Crystal  Functional  Result
CH3NC(CH3)NCH2 adsorbed on Al/Ru-terminated RuAl(110)  rev-vdW-DF2  C–C bond length in the adsorbate 1.50 Å
gas-phase ligand exchange MoH2(EtCp)2 + SiH2Cl2 → MoH(EtCp)2Cl + SiH3Cl  ωB97X-D3(BJ)  ΔS of reaction at 1 bar and 298 K -9.4 J/(mol K); ΔZPE_rxn 0.8 kJ/mol